Calculated properties

formula; space group; system; method; share of Sb p at the top of a free layer's filled states [%]; share of Se s at the top of a free layer's filled states [%]; share of Se p at the top of a free layer's filled states [%]; share of Ga s at the bottom of a free layer's empty states [%]; share of Ga p at the bottom of a free layer's empty states [%]; share of In s at the bottom of a free layer's empty states [%]
GaInSbSe; No. 164; orbitals: Ga In Sb Se; r²SCAN+rVV10; 79; 0.00; 1; 6; 0.00; 40